Computed values

When the gas-phase dissociation GeCl2(thf) → GeCl(thf) + Cl (thf: tetrahydrofuran) is calculated with ωB97M-V//ωB97X-D3(BJ) (remark: not checked against measurements), the bond dissociation energy at 0 K is 4.17 eV.
When the gas-phase dissociation SiPhF3 → SiPhF2 + F is calculated with PBE0-D3(BJ)//ωB97X-D3(BJ) (remark: not checked against measurements), the bond dissociation energy at 0 K is 6.72 eV.
When the splitting of a free MoO2Cl(OH) molecule into neutral MoO2(OH) and Cl fragments is calculated with B2GP-PLYP-D3(BJ)//ωB97X-D3(BJ) (remark: not checked against measurements), the bond dissociation energy at 0 K is 4.40 eV.
We ran r2SCAN-D4//ωB97X-D3(BJ) on the reaction Ru(N2)(g) → Ru(g) + N2(g) (remark: not checked against measurements; an atom's spin-orbit lowering may be too small) and found that its bond dissociation energy at 0 K is 0.96 eV.
When the gas-phase dissociation Mg(NH2)(NEtMe) → Mg(NH2) + NEtMe is calculated with B2GP-PLYP-D3(BJ)//ωB97X-D3(BJ) (remark: not checked against measurements), the bond dissociation energy at 0 K is 2.95 eV.
When the gas-phase dissociation AlH(NEt2) → AlH + NEt2 is calculated with r2SCAN-D4//ωB97X-D3(BJ) (remark: not checked against measurements), the bond dissociation energy at 0 K is 2.57 eV.
When the splitting of a free RhF6 molecule into neutral RhF5 and F fragments is calculated with B2GP-PLYP-D3(BJ)//ωB97X-D3(BJ) (remark: not checked against measurements), the bond dissociation energy at 0 K is 2.17 eV.
When the gas-phase dissociation dmae → (CH3)2NCH2CH2 + O (parent molecule: 2-dimethylaminoethoxyl radical) is calculated with r2SCAN-D4//ωB97X-D3(BJ) (remark: not checked against measurements), the bond dissociation energy at 0 K is 4.21 eV.
We ran CCSD(T)//ωB97X-D3(BJ) on the gas-phase dissociation ZrH3Cl → ZrH3 + Cl (remark: not checked against measurements) and found that its bond dissociation energy at 0 K is 5.30 eV.
We ran ωB97M-V//ωB97X-D3(BJ) on the gas-phase dissociation GeMe(OH) → Ge(OH) + CH3 (remark: not checked against measurements) and found that its bond dissociation energy at 0 K is 2.78 eV.
We ran r2SCAN-D4//ωB97X-D3(BJ) on the reaction Ni(NH3)(g) → Ni(g) + NH3(g) (remark: not checked against measurements; a ground state's spin is unsure; an electronic state is unsure) and found that its bond dissociation energy at 0 K is 0.69 eV.
We ran CCSD(T)//ωB97X-D3(BJ) on the gas-phase dissociation SiHMe(OEt)2 → SiH(OEt)2 + CH3 (remark: not checked against measurements) and found that its bond dissociation energy at 0 K is 4.06 eV.
We ran ωB97M-V//ωB97X-D3(BJ) on the dissociation of gaseous Ni(CO)2(OH2) into Ni(CO)(OH2) and CO (remark: not checked against measurements) and found that its bond dissociation energy at 0 K is 1.07 eV.
We ran ωB97M-V//ωB97X-D3(BJ) on homolytic cleavage of the B–Br bond in gaseous BBr (remark: not checked against measurements) and found that its bond dissociation energy at 0 K is 4.37 eV.
When the gas-phase dissociation SnCl2(NMe3) → SnCl(NMe3) + Cl is calculated with PBE0-D3(BJ)//ωB97X-D3(BJ) (remark: not checked against measurements), the bond dissociation energy at 0 K is 4.13 eV.
When the splitting of a free MoSF2 molecule into neutral MoF2 and S fragments is calculated with r2SCAN-D4//ωB97X-D3(BJ) (remark: not checked against measurements), the bond dissociation energy at 0 K is 4.85 eV.
We ran ωB97M-V//ωB97X-D3(BJ) on the splitting of a free IrF2(OH) molecule into neutral IrF(OH) and F fragments (remark: not checked against measurements) and found that its bond dissociation energy at 0 K is 3.37 eV.
When the gas-phase dissociation PhOMe → OPh + CH3 (parent molecule: anisole) is calculated with CCSD(T)//ωB97X-D3(BJ) (remark: not checked against measurements), the bond dissociation energy at 0 K is 2.76 eV.
When the gas-phase dissociation MgCp(SH) → MgCp + SH is calculated with B2GP-PLYP-D3(BJ)//ωB97X-D3(BJ) (remark: not checked against measurements), the bond dissociation energy at 0 K is 3.59 eV.
When the gas-phase dissociation SiH(NHMe) → Si(NHMe) + H is calculated with PBE0-D3(BJ)//ωB97X-D3(BJ) (remark: not checked against measurements), the bond dissociation energy at 0 K is 3.05 eV.
When the gas-phase dissociation Nb(O)Me2 → Nb(O)Me + CH3 is calculated with PBE0-D3(BJ)//ωB97X-D3(BJ) (remark: not checked against measurements), the bond dissociation energy at 0 K is 2.91 eV.
We ran ωB97M-V//ωB97X-D3(BJ) on the gas-phase dissociation ZnEt(NMe2) → ZnEt + NMe2 (remark: not checked against measurements) and found that its bond dissociation energy at 0 K is 2.90 eV.
We ran B2GP-PLYP-D3(BJ)//ωB97X-D3(BJ) on the gas-phase dissociation CH2=CMeCOOMe → CH3C(CH2)CO + OCH3 (parent molecule: methyl methacrylate) (remark: not checked against measurements) and found that its bond dissociation energy at 0 K is 4.12 eV.
When the dissociation of gaseous PtBr(CO)2 into PtBr(CO) and CO is calculated with B2GP-PLYP-D3(BJ)//ωB97X-D3(BJ) (remark: not checked against measurements), the bond dissociation energy at 0 K is 1.15 eV.
We ran r2SCAN-D4//ωB97X-D3(BJ) on the gas-phase dissociation GaMe2F → GaMeF + CH3 (remark: not checked against measurements) and found that its bond dissociation energy at 0 K is 2.95 eV.
We ran ωB97M-V//ωB97X-D3(BJ) on the gas-phase dissociation GaMe2(CH2Ph) → GaMe(CH2Ph) + CH3 (remark: not checked against measurements) and found that its bond dissociation energy at 0 K is 3.20 eV.
When the gas-phase dissociation PH2(OtBu) → PH2 + OtBu is calculated with CCSD(T)//ωB97X-D3(BJ) (remark: not checked against measurements), the bond dissociation energy at 0 K is 3.38 eV.
We ran ωB97M-V//ωB97X-D3(BJ) on the splitting of a free WF4Cl2 molecule into neutral WF4Cl and Cl fragments (remark: not checked against measurements) and found that its bond dissociation energy at 0 K is 2.75 eV.
When the gas-phase dissociation GaH2Ph → GaHPh + H is calculated with r2SCAN-D4//ωB97X-D3(BJ) (remark: not checked against measurements), the bond dissociation energy at 0 K is 3.36 eV.
We ran B2GP-PLYP-D3(BJ)//ωB97X-D3(BJ) on the gas-phase dissociation InH2Et → InHEt + H (remark: not checked against measurements) and found that its bond dissociation energy at 0 K is 2.91 eV.
When the gas-phase dissociation YCl3(PH3) → YCl2(PH3) + Cl is calculated with ωB97M-V//ωB97X-D3(BJ) (remark: not checked against measurements), the bond dissociation energy at 0 K is 5.76 eV.
When the dissociation of gaseous TiCl2(OH) into TiCl2 and OH is calculated with CCSD(T)//ωB97X-D3(BJ) (remark: not checked against measurements), the bond dissociation energy at 0 K is 5.11 eV.